Calculated properties

When the (110) surface of CaB12 in Fm-3m is calculated with r2SCAN+rVV10, the work function Φ is 3.83 eV. We ran r2SCAN+rVV10 on cubic Ba2 O6 Ta1 Yb1 in Fm-3m, cubic and found that its density is 8.20 g/cc, its energy relative to the most stable decomposition products is -101 meV atom⁻¹ and its cohesive energy E_c is 6.67 eV/atom. When the (01-1) surface of OsBe7Ge8As16 in P1 is calculated with r²SCAN, the γ_surf is 0.76 J m-2. We ran r²SCAN on a tetragonal Al2 Au2 La1(100) slab in P4/nmm, tetragonal and found that its work function Φ is 3.97 eV.